{"compound": "hydroxylated m-HfO2(-111) with terminal and bridging OH coverages of 2.3 and 2.3 nm⁻²", "system": "C atom (in C5H12CuSi; bonded to H, C, Si and Cu) of the adsorbed product of the step O-H* + Cu(hfac)(vtms) → O-Cu(vtms)* + Hhfac (vtms = vinyltrimethylsilane), at a coverage of 0.76/nm²", "method": "r2SCAN ΔSCF on r2SCAN+rVV10 geometries", "remark": "not checked against measurements; the product may have lower forms; less sure, as electrons probably drifted into a level that the hole pulls down", "core-level C 1s binding-energy shift (relative to C bonded to H, C, Si and Cu in gaseous Cu(hfac)(vtms)) [eV]": -0.82, "final-state (screening) part of the C 1s shift (relative to C bonded to H, C, Si and Cu in gaseous Cu(hfac)(vtms)) [eV]": -0.89}
{"compound": "(101) surface of α-cristobalite SiO2 with a single-silanol density of 4.9 nm⁻²", "system": "C atom (in C2H6NSb; bonded to 3 H and N; one of 2 alike) of the adsorbed product of the step O-Sb(NMe2)2* + H → O-Sb(NMe2)* + HNMe2 (earlier: Sb(NMe2)3 binds at O-H and loses NMe2 as HNMe2), at a coverage of 0.61/nm²", "method": "r2SCAN ΔSCF on r2SCAN+rVV10 geometries", "remark": "not checked against measurements; the product may have lower forms; less sure, as electrons probably drifted into a level that the hole pulls down", "core-level C 1s binding-energy shift (relative to C bonded to 3 H and N in gaseous Sb(NMe2)3) [eV]": 0.00, "final-state (screening) part of the C 1s shift (relative to C bonded to 3 H and N in gaseous Sb(NMe2)3) [eV]": -0.60}